Task: estimate the PBEsol on r²SCAN+rVV10 geometries result for the short-circuited HfN(111)/wz-Al0.75Y0.25N(0001)/HfN(111) heterostructure with each electrode terminated by its N plane (ferroelectric: 8 cation layers, single domain, ordering: zigzag minority-cation chains, electrodes: rock-salt HfN strained to the ferroelectric, interfaces: abrupt) (remark: the same calculation in HSE06 missed its lab check; an electrode reconstructed).
Answer: electron Schottky barrier height with polarization pointing away from the interface 2.13 eV, electron SBH at the interface on the head side of the polarization vector 1.41 eV, hole injection barrier at the electrode from which the polarization points away 0.64 eV and φBp at the interface where P points from the film into the electrode 1.36 eV

Q: What does RPBE on r²SCAN+rVV10 geometries give for an orthorhombic (Pca2_1) HfO2(001) ferroelectric capacitor with N-terminated TaN(111) electrodes at zero bias (monodomain film of 8 cation layers, rocksalt TaN electrodes strained to the film lattice, sharp interfaces, P relative to cubic fluorite) (remark: the same calculation in HSE06 missed its lab check; an electrode reconstructed)?
A: The electron Schottky barrier height with polarization pointing away from the interface is 1.42 eV, the electron SBH at the interface on the head side of the polarization vector is 3.39 eV and the φBp at the interface where P points from the film into the electrode is 1.29 eV.